{"compound": "In(NH2)Cl2···NH3 precursor complex on the gas-phase protolysis pathway to In(NH2)2Cl + HCl", "system": "singlet", "method": "PBE0-D3(BJ)//ωB97X-D3(BJ)", "remark": "not checked against measurements", "298 K enthalpy referenced to the isolated reactants [kJ/mol]": -103.7}
{"compound": "In3AlAs4", "space_group": "P-43m", "system": "vanadium (V, which isn't a vacancy) on Al's site, an ordered alloy", "method": "HSE06", "remark": "this method missed its lab check", "only stable charge state [e]": 0.00}
{"compound": "a shorted capacitor of tetragonal (P42/nmc) HfO2 (100) between N-ended TiN(111) electrodes", "system": "8 cation planes thick, clamped to the polar phase's lattice, pseudocubic indices, fourfold axis in the plane along the polar phase's long axis, rock-salt TiN strained to fit the film, abrupt single-domain model, at the narrower of its two interfaces", "method": "r²SCAN+rVV10", "remark": "not checked against measurements; an electrode reconstructed; the film reconstructed here", "number of contacts per unit area between film O and electrode Ti atoms [per nm²]": 3.8, "minimum O(film)–Ti(electrode) interatomic distance d_min [Å]": 1.91, "average O(film)–Ti(electrode) bond length [Å]": 1.92, "number of contacts per unit area between film Hf and electrode N atoms [per nm²]": 3.8, "minimum Hf(film)–N(electrode) interatomic distance d_min [Å]": 2.03, "average Hf(film)–N(electrode) bond length [Å]": 2.16}
{"compound": "Ga7AlAs8", "space_group": "F-43m, #216", "system": "Mo dopant on a Ga site, an ordered alloy, on the 4a site with 4 As neighbours at a mean 2.46 Å", "method": "r²SCAN with HSE06 band edges", "remark": "a charge may not be stable", "zero-phonon line (ZPL) for hole capture at q = 0 [eV]": 1.02, "E_rel (h⁺ capture at q = 0) [eV]": 0.13, "mean energy of the phonons coupled to hole capture by a centre of charge 0 [meV]": 22, "lower bound on the electron–phonon coupling strength (Huang–Rhys S) for hole capture at defect charge 0": 6.0, "classical barrier for nonradiative hole capture in charge state 0 [eV]": 1.47, "emission bandwidth at 300 K for hole capture by a center of charge 0 [eV]": 0.20}
{"compound": "hafnium(III) nitride", "space_group": "Fm-3m, #225", "system": "freestanding 1.12 nm (110) film, 7 atomic layers", "method": "r²SCAN", "remark": "this method missed its lab check on elements' work functions; magnetic here, unlike the bulk, perhaps spuriously", "workfunction ϕ [eV]": 3.87}
{"compound": "gaseous SiEt3", "system": "name: triethylsilicon", "method": "binary-encounter-Bethe (BEB) theory on Hartree-Fock orbitals with an ωB97M-V threshold", "remark": "this method missed its lab check", "maximum total EI cross section [Å²]": 20.2}
{"compound": "vacant O site near the junction of HfSiO4 with the (001) surface of Si", "system": "2.9 Å into the amorphous HfSiO4 from interface 2, the lower (001) face of Si against HfSiO4, at a site bonded to 3 Hf, Fermi level at the VBM of Si, against O2 molecules", "method": "HISS", "remark": "one site in one model; includes a wider rearrangement of the stack; the carrier is trapped on other atoms nearby; not converged with the cell's size; not checked against measurements", "formation energy, charge state +1 [eV]": 5.12}
{"compound": "alpha-cristobalite SiO2 (101) surface carrying 4.9 × 10¹⁴ single silanols/cm²", "system": "band of the symmetric Al-C stretch of CH3 bonded to Al (one mode per cell) at the reacting site after the step Hf-O-H* + AlMe3 → Hf-O-AlMe2* + CH4 (earlier: HfCl4 binds at O-H and loses Cl as HCl, then H2O replaces the grafted group's Cl with OH, releasing HCl (three times)), 1.6 nm² cell", "method": "rev-vdW-DF2", "remark": "such values missed their lab check in r2SCAN+rVV10; the product may have lower forms", "harmonic frequency [cm^-1]": 549}
{"compound": "a-InGaO (In:Ga = 3:1)", "system": "hydroxyl's O at interstitial H (charge +1)", "method": "r²SCAN with a full core hole", "remark": "such values missed their lab check; a learned potential made the glass; some sites aren't minima in HSE06; some sites include a lasting rearrangement of the glass", "SD (1σ) of the shift in O K-edge XANES centroid energy over 33 sites [eV]": 0.21, "defect-induced shift of the O K-edge XANES centroid for the same atom (mean of the 9 sites with 2 In + 1 Ga coordination) [eV]": 0.92, "per-atom defect-induced shift of the O K-edge centroid, averaged over the 17 O sites coordinated by 3 In [eV]": 1.04, "defect-induced shift of the O K-edge XANES centroid for the same atom (mean of the 3 sites with 1 In + 1 Ga coordination) [eV]": 0.84}
{"compound": "amorphous In-Ga-Zn oxide (In:Ga:Zn = 1:3:6)", "system": "Zn atom (bonded to 4 O; to 5 O without the defect; 3.13 Å from the defect) at interstitial H (charge +1; as a hydroxyl; nearest metals Ga at 2.4 Å, Zn at 2.6 Å, Zn at 2.6 Å, Ga at 2.8 Å and Zn at 3.1 Å)", "method": "LAK on r²SCAN geometries", "remark": "such values missed their lab check; a learned potential made the glass", "⁶⁷Zn C_Q [MHz]": 15.4}
{"compound": "Si substituting for Co at the coincidence interface of B20 CoSi(001) with bcc Ta(110)", "system": "one antisite atom per 1.15 nm², matched at 6:15 surface cells, rotated by 1°, Ta strained by 2.7% and -3.2%", "method": "GGA-PBEsol", "remark": "not checked against measurements; an idealized interface, with no sites tried inside the Ta; the interface was relaxed in a higher electronic state", "min E_seg vs. substitutional solute in bulk CoSi (E_seg < 0: segregation favored) [eV]": -1.96}
{"compound": "gas-phase proton-transfer reaction SiHF(CH3)2 + HF → SiHF2CH3 + CH4", "method": "ωB97X-D3(BJ)", "reaction entropy change ΔS at 298 K and a pressure of 1 bar [J/(mol K)]": -4.6, "reaction zero-point energy change ΔE_ZPE [kJ/mol]": 4.5}